{"compound": "amorphous InGaZnO4 (cooled at 3 K/ps)", "system": "Ga atom (bonded to 4 O; 3.73 Å from the defect) at interstitial H (charge -1; as a hydroxyl; nearest metals Ga at 2.4 Å, Ga at 2.5 Å, Zn at 2.5 Å, Ga at 2.8 Å and In at 2.8 Å)", "method": "LAK on r²SCAN geometries", "remark": "such values missed their lab check; a learned potential made the glass; the structure isn't a minimum in HSE06; metals trap two of the electrons, and in HSE06 such forms are almost never as stable as charge +1; includes a lasting rearrangement of the glass", "quadrupole coupling C_Q of ⁷¹Ga [MHz]": 10.7}
{"compound": "amorphous In-Ga-Zn oxide (In:Ga:Zn = 1:2:1)", "system": "Ga atom (bonded to 4 O at 1.86 to 1.87 Å), defect-free, quenched sample 4", "method": "LAK on r²SCAN geometries", "remark": "such values missed their lab check; a learned potential made the glass", "quadrupole coupling C_Q of ⁷¹Ga [MHz]": -4.9}
{"compound": "Ga2O3 in the amorphous state", "system": "Ga atom (bonded to 4 O; 3.52 Å from the defect) at interstitial H (charge +1; as a hydroxyl; nearest metals Ga at 2.4 Å, Ga at 2.5 Å, Ga at 2.6 Å, Ga at 2.6 Å and Ga at 2.7 Å)", "method": "r2SCAN", "remark": "such values missed their lab check; a learned potential made the glass", "quadrupole coupling C_Q of ⁷¹Ga [MHz]": -14.3, "field-gradient asymmetry η": 0.06}
{"compound": "a-In–Ga–Zn–O with cation ratio In:Ga:Zn = 2:3:1", "system": "Ga atom (neighbours O at 1.81, 1.82, 1.86 and 2.00 Å; nearest metal Ga at 3.14 Å; 2.42 Å from the defect) at interstitial H (charge +1; as a hydroxyl; nearest metals Ga at 2.4 Å, Zn at 2.8 Å, In at 2.8 Å, In at 3.4 Å and In at 3.5 Å)", "method": "LAK on r²SCAN geometries", "remark": "such values missed their lab check; a learned potential made the glass", "quadrupole coupling C_Q of ⁷¹Ga [MHz]": 25.4, "field-gradient asymmetry η": 0.14}